Calculated properties

Ho2MgTiO6 [P21/c]; HSE06 (remark: 4f levels left out); calculated least direct gap 5.14 eV; calculated band gap with spin-orbit coupling 4.97 eV
InGeO3 [P-31m, #162]; HSEsol; calculated least direct gap 3.48 eV; density 5.46 g/cm³; energy above competing phases -8 meV/atom
Zr3Ni3Sb4 [I-43d]; HSE06; calculated least direct gap 0.90 eV; density 8.40 g/cm³; energy above competing phases -12 meV/atom
Mg3MnTe4 [P-43m]; HSE06; calculated least direct gap 3.17 eV; calculated band gap with spin-orbit coupling 2.99 eV
InAlO2 [Ima2, #46]; HSE06; calculated least direct gap 2.05 eV
Ag2ZnIn2S5 [C2221, #20]; HSE06; calculated least direct gap 1.72 eV
cristobalite-type boron arsenate; HSE06; calculated least direct gap 7.30 eV
BaMg2UN4 [Fmm2, #42]; HSE06; calculated least direct gap 2.44 eV